Simulation summary

α-strontium metatantalate(010) slab
functional: r²SCAN
surface energy: 1.06 J/m2

Sc6Mg2N [Fm-3m]
functional: r²SCAN
product of λ and the phonons' mean square energy in r2SCAN, with any correction for spin-orbit coupling: 133 meV²
logarithmic mean energy of the phonons that couple in r2SCAN, with any correction for spin-orbit coupling: 22.6 meV

MgAl2Se2S2 [R-3m]
functional: r²SCAN+rVV10
formation energy: -1.28 eV/atom

B3 Mo7 [P6_3mc]
functional: r²SCAN
shear modulus: 102 GPa
Young's modulus: 274 GPa

In2SiO5 [C2/c]
functional: PBE0
electronic permittivity: 3.34
lowest optical vibration at Γ: 79 cm⁻¹
highest vibration at Γ, with the longitudinal shift: 1032 cm⁻¹

Fe3 Ga1 O8 Zn2 [R-3m]
functional: r²SCAN+U
density: 5.51 g/cm³
energy above competing phases: 4 meV/atom

B1 Fe5 Ge2(112) slab [I4/mcm]
functional: r²SCAN
surface energy: 1.34 J/m2

chalcopyrite cadmium silicon diarsenide
functional: Boltzmann equation in r²SCAN
share of the lattice thermal conductivity that is tunnelling between modes at 300 K by the Boltzmann equation in r2SCAN: 1.53 %
ratio of the best direction's lattice thermal conductivity to the worst's at 300 K by the Boltzmann equation in r2SCAN: 1.12
lattice thermal conductivity in its worst direction at 300 K by the Boltzmann equation in r2SCAN: 7.04 W/(m K)
mean width of the phonons, as a share of their frequency, at 300 K by the Boltzmann equation in r2SCAN: 0.99 %
mean lattice thermal conductivity at 300 K by the Boltzmann equation in r2SCAN: 7.60 W/(m K)
mean lattice thermal conductivity in r2SCAN at 300 K in grains of 50 nm: 2.4 W/(m K)